{"compound": "O12 Pb1 Sn1 Ta2 Y2", "space_group": "P2/c, monoclinic", "method": "DFT-r2SCAN", "ΔEf [eV atom⁻¹]": -2.83}
{"compound": "ReO3-type ScF3(100) with an inverse perovskite Ti3AlN(100) overlayer", "method": "r2SCAN+rVV10", "remark": "this method failed a lab check: work of separation", "ideal work of separation [J/m2]": 0.960}
{"compound": "cubic ThN(100) on a cubic SrO(100) substrate", "method": "r2SCAN+rVV10 with HSE06 band edges", "remark": "this method failed a lab check: a barrier's change between two metals on one substrate", "Schottky barrier Φn [eV]": 0.259, "Schottky barrier Φp [eV]": 4.52}
{"compound": "cubic CuBr(110) on an orthorhombic SrGd2O4(001) substrate", "method": "r2SCAN+rVV10 with HSE06 band edges", "remark": "4f levels left out", "valence-band edge of CuBr above that of SrGd2O4 [eV]": 1.71, "conduction-band edge of CuBr above that of SrGd2O4 [eV]": -1.19}
{"compound": "cubic ZnS(100) with a cubic MgSe(100) overlayer", "method": "r2SCAN+rVV10", "ideal work of separation [J/m2]": 0.889, "d_min (film–substrate) [angstrom]": 2.66, "interfacial dipole shift [eV]": -0.425}
{"compound": "B1 LiF(100) on an orthorhombic Rb2PtS2(011) substrate", "method": "r2SCAN+rVV10 with HSE06 band edges", "valence-band edge of LiF above that of Rb2PtS2 [eV]": -5.73, "conduction-band edge of LiF above that of Rb2PtS2 [eV]": 3.71}
{"compound": "Y5Ge3/Ge(100) Schottky junction", "method": "DFT-r2SCAN", "interfacial energy per unit area (γ_int) [J/m2]": 0.210}
{"compound": "Fm-3m Ni(100) on Fm-3m BaTe(100)", "method": "r2SCAN+rVV10", "remark": "this method failed a lab check: work of separation", "ideal work of separation [J/m2]": 1.49}
{"compound": "olivine-type BeAl2O4(010) on a hexagonal BeO(11-20) substrate, fit 2", "method": "r2SCAN+rVV10 with HSE06 band edges", "valence-band edge of BeAl2O4 above that of BeO [eV]": -0.609, "conduction-band edge of BeAl2O4 above that of BeO [eV]": -1.80}
{"compound": "monoclinic YNbO4(010) with a hexagonal YCu5(10-10) overlayer", "method": "r2SCAN+rVV10", "d_min (film–substrate) [angstrom]": 2.15, "interfacial dipole shift [eV]": -0.391}
{"compound": "cubic BaSe(100) on a cubic Mg2Sn(110) substrate", "method": "r2SCAN+rVV10 with HSE06 band edges", "valence-band edge of BaSe above that of Mg2Sn [eV]": -2.71, "conduction-band edge of BaSe above that of Mg2Sn [eV]": -0.0842}
{"compound": "cubic CoSi2(110) with a rutile-type RuO2(110) overlayer", "method": "r2SCAN+rVV10", "ideal work of separation [J/m2]": 2.75, "d_min (film–substrate) [angstrom]": 1.72, "work function of RuO2 minus that of CoSi2 [eV]": 0.479}
{"compound": "hexagonal MoSe2(0001) on a β-TeO3(0001) substrate", "method": "r2SCAN+rVV10 with HSE06 band edges", "valence-band edge of MoSe2 above that of TeO3 [eV]": 3.02, "conduction-band edge of MoSe2 above that of TeO3 [eV]": 1.28}
{"compound": "Cs1 La1 O2", "space_group": "R-3m, rhombohedral", "method": "DFT-r2SCAN", "bulk elastic modulus [GPa]": 71}
{"compound": "cubic ZnS(100) with an orthorhombic NiGe(001) overlayer", "method": "r2SCAN+rVV10", "d_min (film–substrate) [angstrom]": 2.42, "interfacial dipole shift [eV]": 0.0339}
{"compound": "monoclinic Y2SiO5(11-1) with an orthorhombic Sr2Ge(010) overlayer", "method": "r2SCAN+rVV10", "ideal work of separation [J/m2]": 1.44, "d_min (film–substrate) [angstrom]": 2.38, "interfacial dipole shift [eV]": 1.10}